First-principles data

Crystal	Space group	System	Method	Remark	Result
Hg3AsS4Br	P63mc, hexagonal	In substitutional on Hg (In_Hg), 1/12 substitution	GGA-PBEsol	doubtful	M_tot per cell 0.102 μB; largest local spin magnetic moment μ_spin 0.022 μB
NaAgTl2F6 (sodium silver thallium fluoride)	R3, rhombohedral	Cd substitutional on Tl (Cd_Tl) (6-fold site), 1/6 substitution	GGA-PBEsol	-	M_tot per cell 1 μB; largest local spin magnetic moment μ_spin 0.529 μB
kesterite Cu2ZnGeS4	I-4	Ni substituting for Cu (site 2 of 2), 25% Ni	r²SCAN	-	M_tot per cell 1 μB; largest local spin magnetic moment μ_spin 0.846 μB
In2TeSe	P-6m2, hexagonal	Zn substitutional on In (Zn_In) (next to 1 In and 3 Te), 1/16 substitution	HSE06+D3(BJ)	doubtful	M_tot per cell 0.500 μB; largest local spin magnetic moment μ_spin 0.061 μB
VPdTe4 (vanadium palladium telluride)	-	Fe substitutional on vanadium (Fe_V) in a sheet, 1/6 substitution	GGA-PBEsol	doubtful	M_tot per cell 4.761 μB
Ga7Te10	R32	Mo substituting for Te (site 2 of 5), 1 in 20	GGA-PBEsol	-	M_tot per cell 4 μB; largest local spin magnetic moment μ_spin 2.742 μB
TlAu3O6 (thallium gold oxide)	C2/m, monoclinic	Pb substitutional on Au (Pb_Au) (site 2 of 2), 1/9 substitution	r²SCAN+rVV10	-	M_tot per cell 1 μB; largest local spin magnetic moment μ_spin 0.205 μB
Ba2BiTaO6	R-3	Cr substituting for Ta, 1 in 4	r²SCAN+rVV10	doubtful: the moment doesn't fit the electron count, so bands are partly filled on this k-mesh	M_tot per cell 1.438 μB; largest local spin magnetic moment μ_spin 1.553 μB
ZrSn3S6Se2	P3m1	Sb substituting for Se (next to 3 Zr), 1 in 6	LDA	doubtful: the moment doesn't fit the electron count, so bands are partly filled on this k-mesh	M_tot per cell 0.750 μB; largest local spin magnetic moment μ_spin 0.262 μB
Ba2LaTaO6 (barium lanthanum tantalum oxide)	C2/m, monoclinic	Sc substitutional on Ta (Sc_Ta), 1/4 substitution	MS1	-	M_tot per cell 2 μB; largest local spin magnetic moment μ_spin 0.279 μB
sulphotsumoite (Bi3Te2S)	-	Cr substitutional on Bi (Cr_Bi) (next to 3 Bi), 1/18 substitution	rVV10	doubtful: the moment doesn't fit the electron count, so bands are partly filled on this k-mesh	M_tot per cell 3.222 μB; largest local spin magnetic moment μ_spin 3.628 μB
ScZr2In3	Cmmm	Ti substituting for Sc, 1 in 6	GGA-PBEsol	doubtful	M_tot per cell 0.114 μB